DFT results

| Crystal | Symmetry | System | experiment | Method | Remark | Result |
|---|---|---|---|---|---|---|
| Na2HOBr | P2_1/m, monoclinic | - | - | MACE-MPA-0+D3(BJ) (machine-learned potential) | - | shear modulus (Hill average) 13.78 GPa; Young's modulus (Hill average) 35.54 GPa; Poisson's ratio (Hill average) 0.289; longitudinal speed of sound in a polycrystal 4.000 km/s; transverse speed of sound in a polycrystal 2.178 km/s; elastic Debye temperature 285.1 K |
| CaAl2Se4 | I422 | (100) surface, 11.2 Å film | - | HISS | - | calculated smallest direct gap 4.085 eV |
| PbOsO3 | I41/amd | - | - | BEEF-vdW | - | density of states within about 0.4 eV of the Fermi level 0.575 states/eV per atom |
| Cu2SnTe3 | Imm2, orthorhombic | Hg atom occupying a Cu lattice site (Hg_Cu), substitution level 1/10 | - | r2SCAN meta-GGA | - | density of states within about 0.4 eV of the Fermi level 0.291 states/eV per atom |
| Be3ZnO4(100) | I-42m, tetragonal | 4.0-Å-thick slab | - | HISS | doubtful: the cells may differ in a second way, such as a distortion that only some of them made, so their differences needn't come from the stated change | ionization energy 7.93 eV |
| Hf10Pd5Pt | P4/mmm, tetragonal | middle impurity pair | - | r2SCAN meta-GGA | - | density of states within about 0.4 eV of the Fermi level 0.699 states/eV per atom; interaction energy of the pair (negative for attraction) 0.001 eV |
| zinc-blende ZnO | - | Mn atom occupying a Zn lattice site (Mn_Zn), substitution level 1/27 | undoped ZnO (zinc blende, F-43m): band gap = 3.27 eV | HSE12s | doubtful | calculated widest gap near the Fermi level 2.307 eV |
| Cu2GeTe3 (copper germanium telluride) | Cm, monoclinic | B atom occupying a Ge lattice site (B_Ge), substitution level 1/5 | - | optPBE-vdW | - | density of states within about 0.4 eV of the Fermi level 0.269 states/eV per atom |